Crystal	Case	Method	Remark	Reactive adsorption energy relative to the gas-phase molecule (negative = exothermic) [eV]
SOCl₂ on trimethylsilylated α-cristobalite SiO₂(101) (2.4 OSiMe3 and 2.4 OH per nm²)	coverage 0.61 per nm², reacted: CH3SOCl2 (with CH3 from the surface, on Si)	r2SCAN+rVV10	not checked against measurements; one of several forms of this termination; other products may be lower	-0.80
H₂S adsorbate on a clean TiO₂(001) substrate (anatase phase)	coverage 0.78 per nm², reacted: split into SH (on Ti) and H (on O), 1 S-H bond opened	rev-vdW-DF2//r2SCAN+rVV10	not checked against measurements; the real surface's reconstruction is left out; other products may be lower	-1.46
NF₃ adsorbed on the bare (111) facet of Ir	coverage 0.98 per nm², reacted: split into NF (on Ir) and 2 × F (on Ir), 2 F-N bonds opened	r2SCAN+rVV10	this method missed its lab check; other products may be lower	-3.27
SO₂Cl₂ adsorbed on the bare (111) facet of Cu	coverage 1.14 per nm², reacted: split into SO2 (on Cu) and 2 × Cl (on Cu), 2 S-Cl bonds opened	vdW-DF2	the same calculation in r2SCAN+rVV10 missed its lab check	-3.85
WF₆* on bixbyite In₂O₃(111) fluorinated with 3.4 bridging F per nm²	coverage 0.56 per nm², reacted: split into WF5 (on In and O) and F (on In), 1 W-F bond opened	rev-vdW-DF2//r2SCAN+rVV10	not checked against measurements; other products may be lower	-1.51
XeF2 adsorbed on bare θ-TaN(0001), ending in Ta	coverage 1.12 per nm², reacted: split into Xe (on Ta) and 2 × F (on Ta), 2 Xe-F bonds opened	rev-vdW-DF2	the same calculation in r2SCAN+rVV10 missed its lab check; the surface is metastable, as it has a lower form	-8.41
adsorbed HCl on a bare β-Mo₂N (001) surface	coverage 0.69 per nm², reacted: split into Cl (on Mo) and H (on Mo), 1 Cl-H bond opened	RPBE	the same calculation in r2SCAN+rVV10 missed its lab check; the surface is metastable, as it has a lower form; other products may be lower	-1.87
acetylacetone (enol) adsorbed on bare monoclinic HfO2(001)	coverage 0.95 per nm², reacted: split into C5H7O2 (on Hf) and H (on O), 1 O-H bond opened	r2SCAN+rVV10	the surface is metastable, as it has a lower form; other products may be lower	-4.17
Zr(NMe2)4 adsorbed on TiN(111), with a full layer of O in the places of the next N	coverage 0.68 per nm², reacted: split into ZrC6H18N3 (on O) and C2H6N (on Ti), 1 Zr-N bond opened	rev-vdW-DF2	not checked against measurements; an idealized termination; other products may be lower	-2.49
acetic acid adsorbed on Si(100)-(2×1), with one NH2 and one H on each dimer, and every NH2 on the same side of the row	coverage 0.85 per nm², reacted: 1 of its O on 1 Si, 1 of its C on 1 Si, inserted into a surface bond, and in the surface 1 Si-Si bond opened	HSE06-D3//r2SCAN+rVV10	not checked against measurements; other products may be lower	-0.90
Si2H6 adsorbed on bare NiSi(010), in the setting Pnma, whose b is the shortest axis	coverage 0.89 per nm², reacted: split into Si2H4 (on Ni) and 2 × H (on Si), 2 Si-H bonds opened	r2SCAN+rVV10	not checked against measurements; the thin slab distorts; the surface is metastable, as it has a lower form; other products may be lower	-2.77
B2H6 adsorbed on Ru(0001), with a quarter layer of O in hcp hollows (2×2)	coverage 0.99 per nm², reacted: split into B2H5 (on Ru) and H (on Ru), 2 B-H bonds opened	rev-vdW-DF2	not checked against measurements; other products may be lower	-1.77